First-principles data

When Cl diffusion along the Σ3 (110) twist grain boundary in bcc Mo is calculated with RPBE (remark: the same calculation in r2SCAN missed its lab check), the activation energy including any defect formation (along [1-12]) is 2.56 eV, the activation energy including any defect formation (along [1-1-1]) is 2.58 eV, the activation energy in the easiest direction minus the bulk's is -0.43 eV and the activation energy in the easiest direction minus the bulk's, plus the segregation energy is -0.96 eV.
When a pair made of substitutional Ga on the Si site and a Si-on-C antisite in 4H-silicon carbide (4H polytype, charge state 0, point group Cs) is calculated with RPBE at r2SCAN's lattice, the mean distance from Si to 3 Si neighbours (for the defect's Si) is 2.156 Å.